First-principles data

cubic carbon (Fd-3m), Si interstitial defect, neutral, 2 unpaired electrons, 1e20 defects/cm³ by r²SCAN + T-matrix and Boltzmann transport (remark: this method missed its lab check; leaves out scattering by the defect's spin or reorientation) -> mean phonon-defect scattering rate from the force-constant change alone (4 THz) 0.92 ns⁻¹, mean phonon-defect scattering rate from the force-constant change alone (6 THz) 5.7 ns⁻¹, mean phonon-defect scattering rate from the force-constant change alone (8 THz) 27 ns⁻¹, mean phonon-defect scattering rate from the force-constant change alone (12 THz) 150 ns⁻¹, mean phonon-defect scattering rate from the force-constant change alone (16 THz) 190 ns⁻¹, mean phonon-defect scattering rate from the force-constant change alone (24 THz) 140 ns⁻¹
zinc-blende GaAs (F-43m), As on Ga's site next to a vacancy of Ga, in its lowest form at each charge by DD-r²SCAN -> lowest principal value of the elastic dipole (positive if it expands the crystal) (charge -1, Fermi level at the valence band top) -7.2 eV, middle principal value of the elastic dipole (positive if it expands the crystal) (charge -1, Fermi level at the valence band top) -6.2 eV, highest principal value of the elastic dipole (positive if it expands the crystal) (charge -1, Fermi level at the valence band top) -5.2 eV
the reaction CH2CCC* + O* → CHCCC* + OH* on Ru(0001) by harmonic transition-state theory on r²SCAN+rVV10//rev-vdW-DF2 (remark: the same calculation in rev-vdW-DF2 missed its lab check on barriers) -> log10 of the forward rate constant in s⁻¹ (200 °C, per site at unit coverages) -4.2, log10 of the forward rate constant in s⁻¹ (300 °C, per site at unit coverages) -1.0, log10 of the forward rate constant in s⁻¹ (400 °C, per site at unit coverages) 1.2, log10 of the backward rate constant in s⁻¹ (300 °C, per site at unit coverages) 3.3
alpha-arsenic(III) selenide, Ge atom occupying a Se lattice site, on the 4e site with 2 As neighbours at a mean 2.43 Å by r²SCAN+rVV10 -> Bader charge of the Ge atom (defect charge +2) 0.66 e, Bader charge of the Ge atom (defect charge 0) 0.36 e, Bader charge of the Ge atom (defect charge -1) 0.35 e, Bader charge of the Ge atom (defect charge -2) 0.20 e
interstitial H in amorphous In-Ga oxide (In:Ga = 1:5), charge -1, as a hydroxyl whose O is bonded to Ga at 1.98 Å, In at 2.23 Å, with the next O 2.7 Å from H by r2SCAN (remark: a learned potential made the glass; this method's wavenumbers just missed their lab check) -> harmonic O-H stretch wavenumber 3765 cm-1, O-H bond length 0.964 Å, Bader charge of H 0.56 e
near-interfacial H_i defect in an a-Al₂O₃/a-InGa₃Zn₂O₈ stack, 1.9 Å into the amorphous Al2O3 from interface 1, bonded to 1 O at charge +1, bonded to 1 Ga at charge -1 by HISS (remark: one site in one model; the H stays a proton, with its electrons on the stack's own atoms; its depth differs with its charge; the same calculation in HSE06 missed its lab check) -> effective correlation energy U (charge 0) -0.86 eV
diamond cubic silicon, Os interstitial defect, in its lowest form at each charge by DD-r²SCAN -> lowest principal value of the elastic dipole (positive if it expands the crystal) (charge +1, Fermi level at the valence band top) 0.2 eV, middle principal value of the elastic dipole (positive if it expands the crystal) (charge +1, Fermi level at the valence band top) 0.2 eV, highest principal value of the elastic dipole (positive if it expands the crystal) (charge +1, Fermi level at the valence band top) 2.8 eV
Σ25 (710)[001] symmetric tilt grain boundary in bcc Ta by r2SCAN (remark: this method missed its lab check) -> grain boundary energy 1.182 J/m², excess volume per area 0.15 Å
rhombohedral indium gallium zinc oxide (R3m), Sr atom occupying a Ga lattice site by r2SCAN -> distance from the Sr atom to its nearest neighbour, O (charge 0) 2.23 Å, displacement of the Sr atom from the lattice site (charge 0) 0.03 Å, distance from the Sr atom to its nearest neighbour, O (charge -1) 2.25 Å, displacement of the Sr atom from the lattice site (charge -1) 0.08 Å
cyclo[CH(SiI)CHCHCHCH](ads) → Cp(ads) + SiI(ads) on the Si-terminated (111) surface of C54-TiSi₂ by harmonic transition-state theory on r²SCAN+rVV10//rev-vdW-DF2 (remark: the same calculation in rev-vdW-DF2 missed its lab check on barriers) -> log10 of the forward rate constant in s⁻¹ (200 °C) 5.3, log10 of the forward rate constant in s⁻¹ (300 °C) 6.6, log10 of the forward rate constant in s⁻¹ (400 °C) 7.5
porous organosilicate glass (SiCOH) with a CH3:Si ratio of 2:3 (Si₂₇C₁₈O₄₅H₅₄ model), one Xe atom, at one cell's lowest site, centred 2.48 Å from the nearest atom of the undisturbed glass, closest contact Xe to H 3.18 Å by PBE0-D3(BJ) on r²SCAN+rVV10 geometries (remark: not checked against measurements; the glass is a bond-switching model) -> solution energy (from the free gas, negative if bound) -0.31 eV
cyclo[CH(SiI₂)CHCHCHCH](a) → Cp(a) + SiI₂(a) step on a Mo₃Si(110) slab with Si termination by harmonic transition-state theory on RPBE//rev-vdW-DF2 (remark: the barrier may be too low, as DFT didn't follow the whole path; the barrier may be far too high, as the path may not begin at the reactant's lowest pose) -> log10 of the forward rate constant in s⁻¹ (200 °C) 4.0, log10 of the forward rate constant in s⁻¹ (300 °C) 5.7, log10 of the forward rate constant in s⁻¹ (400 °C) 6.9, log10 of the backward rate constant in s⁻¹ (300 °C, per site at unit coverages) 4.4
gas-phase ion-pair formation e⁻ + Cr(acac) → Cr⁺ + acac⁻ + e⁻, acac: acetylacetonato by B2GP-PLYP-D3(BJ)//ωB97X-D3(BJ) (remark: not checked against measurements) -> thermochemical threshold energy at 0 K 7.57 eV
cubic elemental silver (Fm-3m), r2SCAN structure by LAK -> product ρλ of resistivity and mean free path (constant mean free path) 8.51 ×10⁻¹⁶ Ω m²
CH₃CH₂NHCH₃(a) → CH₃NHCH₂CH₂(a) + H(a) on the Ni(111) facet by RPBE//rev-vdW-DF2 -> activation barrier from the adsorbed reactant 1.00 eV, energy of the transition state relative to the gas-phase reactant 0.86 eV
sp²-hybridized amorphous BN, reaction B-N + HF → B-F + H-N of one molecule with one B-N bond, at one 1.48 Å bond picked for a low transition state, with the attacked B bonded to 3 N, and the leaving N to 3 B at angles of 102° and 143° to the bond by PBE0-D3(BJ) on r²SCAN+rVV10 geometries (remark: not checked against measurements; the glass is a bond-switching model) -> energy of the molecule beside the bond before it reacts (relative to the free gas and the empty glass) -0.44 eV
dehydrated amorphous SiO₂ with 1.4 free OH groups per nm² and strained, exposed Si atoms, PCl3 adsorbed, 1.45 nm² cell by transition-state theory on r²SCAN+rVV10 (remark: not checked against measurements; one patch of a glass that a learned potential made; the slab has a lower form) -> Arrhenius activation energy of molecular desorption (250 °C) 0.48 eV, log10 of the prefactor of molecular desorption in s⁻¹ (250 °C) 16.1, log10 of the rate constant of molecular desorption in s⁻¹ (150 °C) 10.3, log10 of the rate constant of molecular desorption in s⁻¹ (250 °C) 11.4, log10 of the rate constant of molecular desorption in s⁻¹ (350 °C) 12.1, log10 of the rate constant of molecular desorption in s⁻¹ (450 °C) 12.6
β-Si3N4 (P63/m), C on Si's site next to interstitial O, charge -2, atom: N with 1 C at 1.43 Å and 2 Si at 1.77 to 1.79 Å, 1.4 Å from the defect by r2SCAN -> Bader charge of N (ground state) -1.85 e, change in the Bader charge of N (from the perfect crystal) 0.46 e
a-HfO₂ with a surface OH coverage of 6.7 per nm², inhibitor layer of pentanenitrile (bound by BuCN + H* → C5H10N*), 1.19 nm² cell by r²SCAN+rVV10 (remark: this method missed its lab check on layers' densities and losses; one patch of a glass that a learned potential made; this layer may not form) -> saturation coverage (until sites run out or further molecules gain over 0.5 eV less than the first) 3.3 molecules per nm²
single K atom on freestanding pristine monolayer InSe, where it lands, in a periodic sheet of 64 atoms by HSE06+rVV10 on r²SCAN+rVV10 geometries (remark: the spin state depends on the k-mesh) -> highest filled level relative to the vacuum (on the atom's side) -3.36 eV, lowest empty level relative to the vacuum (on the atom's side) -3.21 eV
cubic zinc-blende AlN with Si substituted on 18.8% of the cation sites and 6.25% of the cation sites left vacant for charge compensation, stress-free, one quasi-random Al36Si9N48 cell by PBEsol (remark: not checked against measurements) -> lattice constant a 4.340 Å
CH₃C(O)CC(CH₃)O* on Al/Rh-terminated RhAl(110) by rev-vdW-DF2 (remark: this method missed its lab check) -> formation energy (against CH4(g), H2O(g) and H2(g)) 4.33 eV
amorphous In-Ga-Zn oxide (In:Ga:Zn = 1:4:1), Zn atom (bonded to 4 O; 2.62 Å from the defect) at interstitial H (charge -1; as a hydroxyl; nearest metals Ga at 2.4 Å, Zn at 2.6 Å, In at 2.8 Å, In at 2.9 Å and Ga at 3.2 Å) by LAK on r²SCAN geometries (remark: such values missed their lab check; a learned potential made the glass; metals trap two of the electrons, and in HSE06 such forms are almost never as stable as charge +1) -> quadrupole coupling C_Q of ⁶⁷Zn 25.8 MHz
W(110) with one in four surface atoms substituted by Pd by r²SCAN+rVV10 (remark: the added element's arrangement is assumed) -> d-band centre of top-layer Pd relative to the Fermi level -2.87 eV, d-band centre of top-layer W relative to the Fermi level -0.05 eV